{"formula": "interstitial F at the coincidence interface of tetragonal MoSi2(110) with two sheets of graphene", "case": "one solute atom per 0.71 nm², matched at 4:13 surface cells, rotated by 13.9°, graphene strained by 2.1% and 1.8%", "xc": "rev-vdW-DF2", "remark": "the same calculation in r2SCAN missed its lab check; an idealized interface, with no sites tried inside the graphene", "Rice-Wang change in the work of separation per solute atom (negative if embrittling) (solute on the graphene fracture surface) [eV]": 2.27}
{"formula": "cubic InP", "sg": "F-43m", "case": "Be_In-Va_P associate, charge 0, Cs symmetry, local vibrational mode: the 3rd highest of 9", "xc": "r2SCAN meta-GGA", "remark": "less sure, as it changed much with one k-point; may lie within the host's longitudinal optical band", "share of the mode's kinetic energy (on a P 2.17 Å from the defect's Be, the highest in share of 3 such)": 0.13, "share of the mode's kinetic energy (on a P 2.17 Å from the defect's Be, the 2nd highest in share of 3 such)": 0.12, "share of the mode's kinetic energy (on a P 2.17 Å from the defect's Be, the 3rd highest in share of 3 such)": 0.12, "share of the mode's kinetic energy (on the defect's Be)": 0.11, "share of the mode's kinetic energy (on a nearby P, the highest in share of 3 such)": 0.09, "share of the mode's kinetic energy (on a nearby P, the 2nd highest in share of 3 such)": 0.07}
{"formula": "amorphous 1:3:2 indium-gallium-zinc oxide", "case": "O atom (bonded to 2 Ga and 1 Zn; 4.00 Å from the defect) at an O vacancy holding two H (charge 0; as two H on metals; the missing O was bonded to 1 Ga and 3 Zn; nearest metals Zn at 1.7 Å, Zn at 2.0 Å, Ga at 2.3 Å, Zn at 2.9 Å and Ga at 3.2 Å)", "xc": "r2SCAN meta-GGA", "remark": "such values missed their lab check; a learned potential made the glass", "quadrupole coupling C_Q of ¹⁷O [MHz]": 5.89, "field-gradient asymmetry η": 0.44}
{"formula": "gaseous SiH3(NH2)", "case": "name: aminosilane", "xc": "G0W0@ωB97X-D3(BJ)//ωB97X-D3(BJ)", "binding energy of occupied level 1 (counted from the highest, with levels of like energy grouped) [eV]": 10.2, "binding energy of occupied level 2 (counted from the highest, with levels of like energy grouped) [eV]": 12.6, "binding energy of occupied level 3 (counted from the highest, with levels of like energy grouped) [eV]": 12.8, "binding energy of occupied level 4 (counted from the highest, with levels of like energy grouped) [eV]": 14.3, "binding energy of occupied level 5 (counted from the highest, with levels of like energy grouped) [eV]": 17.1, "binding energy of occupied level 6 (counted from the highest, with levels of like energy grouped) [eV]": 18.4}
{"formula": "NiCl2(10-14) with one added NiCl2 unit", "case": "reaction NiH* + Cl* → NiHCl(g) at the added Ni atom (originally bonded to 4 Cl), 1.44 nm² cell", "xc": "RPBE//r2SCAN+rVV10", "remark": "not checked against measurements; another spin state is close in energy", "desorption energy of the etch product [eV]": 1.56}
{"formula": "N1 Zr1", "sg": "Fm-3m", "case": "Fe_Zr", "xc": "optB86b-vdW on r2SCAN geometries", "remark": "not checked against measurements", "solution energy (against bulk Fe and bulk Zr) [eV]": 3.94}
{"formula": "F/Ag(111) with 3.5 F atoms nm⁻² adsorbed on the originally clean surface", "case": "reaction HF(g) → F(surface) + 1/2 H2(g), in-plane supercell area: 0.86 nm2", "xc": "rev-vdW-DF2//r2SCAN+rVV10", "remark": "r2SCAN+rVV10 missed its lab check", "mean reaction energy (from zero up to this coverage) [eV]": 0.18}
{"formula": "bare monoclinic ZrO2(-111)", "case": "reaction Ti(OiPr)4 → Ti(OiPr)3* + OiPr* (dissociative adsorption), 1.33 nm² cell", "xc": "rev-vdW-DF2//r2SCAN+rVV10", "remark": "r2SCAN+rVV10 missed its lab check on barriers; a higher saddle may lie on the way; the saddle covers only a later part of the step; the saddle covers only part of the step", "reverse barrier [eV]": 0.41}
{"formula": "HBr attack on a Cd(OH)(H2O)2-SH cluster representing CdS with Cd–S bond rupture in aqueous medium", "case": "via initial addition of the incoming ligand to the metal, 1 M etchant as a preformed complex, 3 added explicit waters", "xc": "ωB97M-V/SMD//B3LYP-D4", "remark": "this method missed its lab check; the metal has fewer neighbors than in many solids, so may react far more easily than its film; the metal may hold too few waters; ωB97M-V's barriers on metals are below measured ones", "gas-phase electronic part of the Gibbs energy barrier at 25 °C [kJ/mol]": 89.0, "continuum solvation part of the Gibbs energy barrier at 25 °C [kJ/mol]": -27.8, "zero-point part of the Gibbs energy barrier at 25 °C [kJ/mol]": -6.9, "thermal enthalpy part of the Gibbs energy barrier at 25 °C [kJ/mol]": 0.1, "entropic (-TΔS) part of the Gibbs energy barrier at 25 °C [kJ/mol]": 0.0}
{"formula": "4H-SiC", "case": "Si-on-C antisite defect next to a vanadium atom occupying a Si lattice site, 4H polytype, charge +2, spin 1/2, on the hexagonal site of C and the hexagonal site of Si, about Cs symmetry, nucleus: C with 4 Si at 1.84 to 1.89 Å, 3.68 Å from the atom with the most spin, mean of 2 alike", "xc": "HSE06 hybrid DFT", "isotropic ¹³C hyperfine coupling a [MHz]": 3.84, "axial ¹³C hyperfine coupling b (A∥ = a + 2b) [MHz]": 0.79, "net spin on the atom (in its Voronoi cell) [electrons]": 0.003, "net s spin on the atom (in its PAW sphere) [electrons]": 0.001, "net p spin on the atom (in its PAW sphere) [electrons]": 0.002}
{"formula": "amorphous Ga2O3", "case": "O atom (bonded to 3 Ga; 2.77 Å from the defect) (the lower in coupling of 2 such) at interstitial H (charge -1; as H on metal; nearest metals Ga at 1.6 Å, Ga at 2.5 Å, Ga at 3.0 Å, Ga at 3.2 Å and Ga at 3.3 Å)", "xc": "LAK on r2SCAN geometries", "remark": "such values missed their lab check; a learned potential made the glass; usually not the lowest form at this charge; includes a lasting rearrangement of the glass", "quadrupole coupling C_Q of ¹⁷O [MHz]": 5.98}
{"formula": "diffusion of the interstitial O in bulk MnP-type NiSi", "xc": "RPBE", "remark": "not checked against measurements; some host atoms leave their sites in the lowest form", "migration barrier [eV]": 0.50}
{"formula": "Al3 Hf1", "sg": "I4/mmm", "case": "Al3Ti-type structure", "xc": "RPBE on rescaled r2SCAN geometries", "remark": "not checked against measurements", "bulk ballistic conductance per area at 300 K (along [010]) [×10¹⁵ S/m²]": 0.510}
{"formula": "cubic GaAs", "case": "C_As-Te_As associate, charge 0, Cs symmetry, local vibrational mode: the 3rd highest of 3, mainly a stretch of Ga-C", "xc": "r2SCAN meta-GGA", "isotope shift of the harmonic wavenumber (¹³C in place of ¹²C at the defect's C) [cm-1]": -20.4}
{"formula": "Si-doped GaP (F-43m, 6.25% of P sites substituted, 1.5×10²¹ cm⁻³)", "case": "neutral dopants on a regular lattice, r2SCAN cell of the dopant-free crystal, SOC off", "xc": "LAK on r2SCAN geometries", "remark": "not checked against measurements", "number of free holes per dopant": 1}
{"formula": "clean Pt(111)", "case": "surface Pt atom (bonded to H and 9 Pt; level with the adsorbate-free surface's top heavy atom; one of 4 alike) beside reacted SiH2Cl2 (split into Cl2Si (on Pt) and 2 × H (on Pt)), surface coverage 0.94 nm⁻²", "xc": "RPBE ΔSCF on r2SCAN+rVV10 geometries", "remark": "its lab check passed, but had no case like this; other products may be lower", "core-level Pt 4f7/2 binding energy (from the Fermi level, calibrated to one measured line) [eV]": 70.85, "core-level Pt 4f7/2 binding-energy shift (relative to the substrate's own line) [eV]": -0.21}
{"formula": "the reaction Co(acac)* → Co(CH3C(O)CC(CH3)O)* + H* on Co/Si-terminated CoSi2(110)", "case": "acac: acetylacetonate", "xc": "r2SCAN+rVV10//rev-vdW-DF2", "remark": "the same calculation in rev-vdW-DF2 missed its lab check; the surface itself rearranges; DFT didn't follow the whole path", "activation barrier from the adsorbed reactant [eV]": 0.73}
{"formula": "reaction Sc(MeCp)3* → Sc(cyclo[C(CH2)CHCHCHCH])(MeCp)2* + H* on Al/Sc-terminated Al3Sc(111) precovered with 2.5 CH3CH(CH2)CH3 per nm²", "case": "periodic surface cell of 2.03 square nanometres", "xc": "harmonic transition-state theory on optB88-vdW//rev-vdW-DF2", "remark": "the same calculation in rev-vdW-DF2 missed its lab check on clean surfaces' barriers; the surface itself rearranges; the layer rearranges into a higher form than its reference, and a lower one may exist; may be too fast, as any rise to the separated fragments isn't counted", "log10 of the forward rate constant in s⁻¹ (200 °C)": 0.6, "log10 of the forward rate constant in s⁻¹ (300 °C)": 2.7, "log10 of the forward rate constant in s⁻¹ (400 °C)": 4.2}
{"formula": "the reaction Al(CH3CH(CH2)CH3)2(EtCp)* → Al(CH3CH(CH2)CH3)(EtCp)* + CH3CH(CH2)CH3* on Al/Ru-terminated RuAl(110)", "xc": "r2SCAN+rVV10//rev-vdW-DF2", "remark": "the same calculation in rev-vdW-DF2 missed its lab check; the slab's lower magnetic state isn't used", "energy of the transition state relative to the gas-phase reactant [eV]": -3.61}
{"formula": "a free-standing (101) film of 6 cation layers cut from tetragonal (P42/nmc) Hf0.5Zr0.5O2", "case": "indexed on a 3.6 × 3.6 × 5.2 Å cell, Hf and Zr in alternate planes, with 2 H2O taken up on each face, doped with 2 Gd for Hf and 1 O vacancy per 45 Å² cell, dopants in the middle layers", "xc": "r2SCAN+rVV10", "remark": "not checked against measurements", "mean effective coordination number of Gd": 7.4, "mean bond length of Gd [Å]": 2.341, "mean Bader charge of Gd [e]": 2.13, "shortest distance from Gd to Gd [Å]": 3.56, "shortest distance from Gd to O vacancy [Å]": 3.98, "mean change in the bond vectors far from the dopants [Å]": 0.11}
{"formula": "C1 Hf1", "sg": "Fm-3m", "case": "single additional Pd atom, in a C site, the original C pushed off it", "xc": "r2SCAN meta-GGA", "Bader charge of Pd [e]": -1.01, "magnetic moment of Pd [μB]": 0, "relaxation volume [Å³]": 21.3, "shortest Pd-C distance [Å]": 2.15, "shortest Pd-Hf distance [Å]": 2.53}
{"formula": "polar orthorhombic (Pca21) HfO2 with Ba on 3.12% of the cation sites and Ta on 6.25% of the cation sites", "case": "fully relaxed, single Hf29Ta2BaO64 SQS", "xc": "r2SCAN+rVV10", "effective coordination number of O": 3.3, "mean bond length of O [Å]": 2.125}
{"formula": "gaseous Hf(MeCp)2Me(OMe)", "case": "name: methoxo(methyl)bis(methylcyclopentadienyl)hafnium", "xc": "G0W0@ωB97X-D3(BJ)//ωB97X-D3(BJ)", "remark": "not checked against measurements", "binding energy of occupied level 25 (counted from the highest, with levels of like energy grouped) [eV]": 39.1}
{"formula": "Si1 Ti1", "sg": "Pnma", "case": "diffusion of interstitial Cr, b < c < a", "xc": "PBEsol on r2SCAN geometries", "remark": "not checked against measurements", "migration barrier (along [010]) [eV]": 0.78, "migration barrier (in all three dimensions) [eV]": 1.20, "solution energy at the highest saddle (against bulk Cr) [eV]": 4.69}